DFT results

Q: What does r2SCAN meta-GGA give for gallium vacancy near the heterointerface of pseudomorphic Al$_{0.25}$Ga$_{0.75}$N grown on GaN(0001) (depth 3.6 Å in GaN, interface 1 = Ga-polar (0001) GaN meeting Al$_{0.25}$Ga$_{0.75}$N, 4 N nearest neighbours) (remark: one site in one model; a metastable level in HSE06; the defect moves or rebonds away from this site; the same calculation in HSE06 missed its lab check)?
A: The E(+3/+2) − E$_V$, with E$_V$ of GaN is 0.38 eV.

Task: estimate the HSE06 hybrid DFT result for V_Ga near the Al$_2$O$_3$/(0001)-oriented GaN interface (3.4 Å inside GaN from interface 1, Al$_2$O$_3$/GaN on the (0001) Ga face) (remark: one site in one model; a metastable level; the defect moves or rebonds away from this site; includes a wider rearrangement of the stack; this method missed its lab check).
Answer: E(+2/+1) − E$_V$, with E$_V$ of GaN 3.05 eV and E(+1/0) − E$_V$, with E$_V$ of GaN 1.39 eV

Task: estimate the TASK result for V_Ga near the HfO$_2$/(0001)-oriented GaN interface (depth 6.1 Å in GaN, interface 1 = Ga-polar (0001) GaN meeting HfO$_2$, 4 N nearest neighbours) (remark: one site in one model; the defect moves or rebonds away from this site; the same calculation in HSE06 missed its lab check).
Answer: E(+3/0) − E$_V$, with E$_V$ of GaN 0.30 eV

Task: estimate the r2SCAN meta-GGA result for an N vacancy near the Si$_3$N$_4$/GaN interface, polar faces of GaN (1.4 Å inside GaN from interface 1, Si$_3$N$_4$/GaN on the (0001) Ga face) (remark: one site in one model; one charge is only metastable; a lower state of another sort isn't counted; the same calculation in HSE06 missed its lab check).
Answer: E(0/-1) − E$_V$, with E$_V$ of GaN 2.62 eV

Q: What does TASK give for the N_O centre near the interface of Al$_2$SiO$_5$-capped GaN(0001) (Ga-face (0001) GaN against a-Al$_2$SiO$_5$, interface 1, 0.8 Å into the amorphous side, local environment 2 Al + 1 Ga) (remark: one site in one model; a metastable level in HSE06; the glass itself may hold the carrier; not converged with the cell's size; the same calculation in HSE06 missed its lab check)?
A: The E(+1/0) − E$_V$, with E$_V$ of GaN is 0.12 eV.

Task: estimate the r2SCAN meta-GGA result for interstitial O near the interface of SiO2 on the polar faces of GaN (0.8 Å into the amorphous SiO2 from interface 1, the Ga face, (0001), of GaN against SiO2, bonded to 2 Ga + 1 Si at charge +1, bonded to 1 Ga + 1 Si at charge -2) (remark: one site in one model; a metastable level in HSE06; the defect moves or rebonds away from this site; the same calculation in HSE06 missed its lab check).
Answer: E(0/-1) − E$_V$, with E$_V$ of GaN 1.40 eV and E(-1/-2) − E$_V$, with E$_V$ of GaN 1.32 eV

Task: estimate the HISS result for a near-interface H interstitial at coherently strained Al$_{0.5}$Ga$_{0.5}$N on GaN(0001) (depth 2.7 Å in GaN from interface 1 between Ga-face (0001) GaN and Al$_{0.5}$Ga$_{0.5}$N, coordinated by 1 N at q = +1, by 3 Ga at q = -1) (remark: one site in one model; its depth differs with its charge; the same calculation in HSE06 missed its lab check).
Answer: E(+1/-1) − E$_V$, with E$_V$ of GaN 3.35 eV